First-principles data

crystal  space group  case  theory  remark  result
AgLiO  P4/mmm  -  PBEsol  -  bulk modulus B_0 86 GPa
HfTiSi2C4  P3m1  -3% biaxial strain in the (0001) plane  PBE  -  cell parameter a 3.159 Å; c-axis length 11.14 Å; crystallographic density D_x 5.702 g/cm^3; avg. NN distance r_NN 1.944 Å; smallest first-neighbour distance of silicon 1.905 Å; longest center-to-vertex distance in the Si coordination polyhedron 1.918 Å
B2NAs  P-3m1  -  PBEsol  doubtful: it includes the strain energy of another functional's geometry  heat of formation -0.11 eV atom⁻¹
ordered YSc0.5In0.5N2  C2/m  uniaxial strain ε = -2.4% along [001]  r²SCAN0  -  calculated band gap E_g 2.97 eV
InBP2  R3m  -  PBE  -  cell volume per atom 18.5 A^3/atom
PAsO4  Cmcm  -  SevenNet-0 (machine-learned potential)  -  Hill shear modulus 38.15 GPa; modulus of elasticity (Hill average) 98.87 GPa
LuTaO4  P-4m2  -  PBEsol  -  heat of formation -3.19 eV atom⁻¹
ordered ZnS0.5Se0.5  P3m1  -  revPBE+D3  -  cell volume per atom 20.7 A^3/atom
AuLi7O4  R-3m  pressurized to 4 GPa  MACE-MPA-0 (machine-learned potential)  -  cell volume per atom 12.3 A^3/atom
TiNb3CN3  P4/mmm  +2% (001) biaxial strain, out-of-plane dimension fixed  r²SCAN  -  mean in-plane normal stress in the tension-positive convention 13.13 GPa
Sr6Ru2ZnO12  C2/m  under biaxial strain of +0.75% in the (001) plane  PET-OMat-S (machine-learned potential)  -  strain energy 0.694 meV atom⁻¹; mean in-plane normal stress in the tension-positive convention 1.047 GPa
Na6Ti2MnF18  P-3m1  -  PBE+U  -  largest atomic spin magnetic moment 2.990 Bohr magnetons
Ti4CoAlN2  P-6m2  -  r²SCAN  -  cell parameter a 2.951 Å; c-axis length 13.06 Å; crystallographic density D_x 5.148 g/cm^3; avg. NN distance r_NN 2.230 Å; smallest first-neighbour distance of titanium 2.074 Å; longest center-to-vertex distance in the Ti coordination polyhedron 2.096 Å
GeSiN2O  Cc  under biaxial strain of +3% in the (001) plane  PBE  -  cell parameter a 9.487 Å; length of lattice vector b 5.855 Å; c-axis length 4.987 Å; crystallographic density D_x 3.471 g/cm^3; avg. NN distance r_NN 1.722 Å; smallest first-neighbour distance of oxygen 1.650 Å
K6ZnS4  P6_3mc  uniaxial strain ε = +0.75% along [11-20]  PBEsol  -  cell volume per atom 28.2 A^3/atom
Sn3Se2Te  P-3m1  under biaxial strain of +1.5% in the (0001) plane  SevenNet-0 (machine-learned potential)  without LO-TO splitting  highest-frequency Γ mode without LO–TO splitting 159 1/cm
BN  P63/mmc  +1% biaxial strain in the (0001) plane, other dimensions held  non-SCC DFTB+LJ (tight binding)  -  average electron effective mass 0.63 m_0
ordered HgSe0.5Te0.5  P3m1  -  PBE  without LO-TO splitting  highest-frequency Γ mode without LO–TO splitting 148 1/cm
TiVC  R3m  -  MACE-MPA-0 (machine-learned potential)  -  Hill shear modulus 33.70 GPa; modulus of elasticity (Hill average) 94.95 GPa; C11 305.1 GPa; C12 122.7 GPa; C13 112.8 GPa; C33 259.0 GPa
BaPbZr2O6  Cm  -  PBEsol  -  heat of formation -2.96 eV atom⁻¹
ordered Sr0.5Ca0.5Zr0.5Ti0.5O3  P-42c  uniaxial strain ε = -1% along [001]  r²SCAN+D3(BJ)-ATM  doubtful  directionally averaged hole effective mass (harmonic mean) 1.551 m_0
BaMg2P2  P-3m1  -  PBE+D3(BJ)  -  cell volume per atom 24.8 A^3/atom
Co5AgCu2  Pm  under biaxial strain of +0.8% in the (100) plane  MACE-MPA-0 (machine-learned potential)  -  strain energy 1.198 meV atom⁻¹; mean in-plane normal stress in the tension-positive convention 1.957 GPa
GaAlNAs  P3m1  -1.2% uniaxial strain along [11-20]  PBEsol  -  mean lateral strain ε_lat 0.336 %